Calculations on the point defect Fe_{Mg} in magnesium oxide (charge 0, spin 2, about C2h symmetry, nucleus: Mg with 6 O at 2.06 to 2.11 Å, 4.21 Å from the atom with the most spin, mean of 4 alike) with PBEsol on HSE06 geometries (remark: the isotropic part lacks core polarization) yield an isotropic ²⁵Mg hyperfine coupling a of -0.70 MHz and an axial ²⁵Mg hyperfine coupling b (A∥ = a + 2b) of -0.11 MHz.

Calculations on Mg on Si's site next to Ti on Si's site in 4H-SiC (P63mc) (4H polytype, charge -1, spin 1/2, on the quasi-cubic site of Si and the quasi-cubic site of Si, about C1 symmetry, nucleus: Mg with 4 C at 2.07 to 2.18 Å, part of the defect, 2.18 Å from the atom with the most spin) with PBEsol on HSE06 geometries (remark: the isotropic part lacks core polarization) yield an isotropic ²⁵Mg hyperfine coupling a of 2.40 MHz and an axial ²⁵Mg hyperfine coupling b (A∥ = a + 2b) of -2.56 MHz.